Task: estimate the r2SCAN meta-GGA result for triclinic Na2Tl3MnO4 in P1, no. 1.
Answer: density 6.91 g/cm3, energy relative to the most stable decomposition products 182 meV per atom and cohesion energy 3.51 eV atom⁻¹

Task: estimate the r2SCAN meta-GGA result for rhombohedral RhIr3S6 in R3, no. 146.
Answer: magnetic moment per atom 0.00 Bohr magnetons per atom